Compound	Symmetry	System	Method	Remark	Surface energy [J/m2]
Ti2Ru3Sb2	R3m	(11-20) surface plane, 6.5 Å thick	r2SCAN	-	1.82
Ag2CuAl4	Imm2	(110) surface plane, 11.3 Å thick	r2SCAN+D3(BJ)	-	1.02
Y5PdIn4	P4/mmm	(101) surface plane, 13.8 Å thick	HSEsol	doubtful: it includes the strain energy of another functional's geometry	1.31
TaWMo	I4mm	(100) surface plane, 12.7 Å thick	MS-PBEl	doubtful: it includes the strain energy of another functional's geometry	3.86
CaMgSc2Zn4	R-3m	(10-10) surface, 6.8 Å film	PBEsol	-	1.21
Ta3W4Mo	P4/mmm	(110) surface plane, 4.5 Å thick	HSE06	doubtful: it includes the strain energy of another functional's geometry	3.35
Mn4RhCo3	I4/mmm	(100) surface plane, 8.1 Å thick	HSE06	doubtful: it includes the strain energy of another functional's geometry	1.28
Hf2N2Se	Immm	(100) surface plane, 12.4 Å thick	r2SCAN	-	1.78